First-principles data

Crystal; Symmetry; Method; Remark; Formation energy per atom [eV/atom]; measured
FeNi; R-3m; DFT-PBEsol; -; 0.0; -
Li3LaPBi; No. 156; DFT-r2SCAN; -; -1.0; -
Mg2CuZnO4; No. 160; WC; -; -1.9; -
LiNbO3; No. 127; RPBE; -; -2.3; LiNbO3 (hexagonal, R3c): formation enthalpy -1365.2 kJ/mol (298 K)
Ca2InVO5; Ima2; PBE+U; -; -2.7; -
ordered Mg0.5Zn0.5Se; No. 31; DFT-r2SCAN; doubtful: it includes the strain energy of another functional's geometry; -1.1; -
Pb2HfSnO6; No. 99; MACE-MPA-0 (machine-learned potential); -; -2.1; -
Ru2GaP; No. 4; DFT-PBEsol; -; -0.5; -
C3Si5; No. 8; DFT-PBEsol; -; 0.5; -
TaMoC2; C2/m; LAK; doubtful: it includes the strain energy of another functional's geometry; -0.3; -
CdHgSTe; No. 160; TPSS; -; -0.2; -
Al2NP; No. 160; revTPSS; doubtful: it includes the strain energy of another functional's geometry; -0.7; -